First-principles data

Q: What does r2SCAN give for ordered Si0.5Ge0.4Sn0.1 (R3m, No. 160) (1 GPa)?
A: The ΔV/V_0 is -1.233 %.